Simulation summary

A V_Hf× center in orthorhombic Hf1 O4 Zn2 [Imma, no. 74] (28-atom host supercell, chemical potentials taken from the elemental phases) was studied in DFT-r2SCAN, where its E_f equals 15.79 eV.

A V_Al× center in tetragonal Al2 Ga1 Zr1 [P4/mmm, no. 123] (32-atom host supercell, chemical potentials taken from the elemental phases) was studied in TM (remark: doubtful: it includes the strain energy of another functional's geometry), where its E_f equals 0.86 eV.

Within rMS-RPBEl, a V_Ti× center (next to 8 Al and 4 Ti) in orthorhombic Al10 Nb3 Ti3 [Cmmm, no. 65] (32-atom host supercell, chemical potentials taken from the elemental phases) (remark: doubtful: it includes the strain energy of another functional's geometry) is found to have an E_f of 1.79 eV.

Within PET-OMat-S (machine-learned potential), a neutral In vacancy (site 2 of 6) in In3GaSe2S2 [P3m1] (48-atom cell, from the pure elements) (remark: doubtful: it includes the strain energy of another functional's geometry) is found to have an E_f of 1.72 eV.

A V_P× center (site 2 of 3) in tetragonal Ag1 Cu3 P4 Sr2 [P4̄m2, no. 115] (30-atom host supercell, chemical potentials taken from the elemental phases) was studied in DFT-HSE06 (remark: doubtful: it includes the strain energy of another functional's geometry), where its E_f equals -0.12 eV.

A V_Ge× center in monoclinic Ga4 Ge1 Se7 [Pc, no. 7] (48-atom host supercell, chemical potentials taken from the elemental phases) was studied in DFT (LDA) (remark: doubtful: it includes the strain energy of another functional's geometry), where its E_f equals 2.04 eV.

A neutral Ga interstitial in Y2Pt3PdGa2 [P3m1] (32-atom cell, from the pure elements) was studied in MACE-MPA-0 (machine-learned potential), where its E_f equals 0.07 eV.

Within DFT-HSE06, a V_Ga× center (site 4 of 5) in tetragonal Ga7 Mg1 Sr2 [P4̄m2, no. 115] (30-atom host supercell, chemical potentials taken from the elemental phases) (remark: doubtful: it includes the strain energy of another functional's geometry) is found to have an E_f of 1.22 eV.